Task: estimate the HSE06 result for the Ca_{Ga}–F_{O} complex in beta-gallium oxide (lowest-energy structure taken separately for each charge) (remark: not checked against measurements).
Answer: relaxation volume (charge 0) 13.0 Å³, slope of the formation energy with tensile biaxial strain in the (001) plane (charge 0) -229 meV/% and slope of the formation energy with tensile strain under uniaxial stress along [100] (charge 0) -52 meV/%

Task: estimate the r2SCAN result for the C_{Al}–Ca_{Al} complex in alpha-alumina (lowest-energy structure taken separately for each charge) (remark: not checked against measurements).
Answer: relaxation volume (charge -1, Fermi level at the valence band top) 14.4 Å³ and relaxation volume (charge -1, Fermi level at the conduction band bottom) 6.5 Å³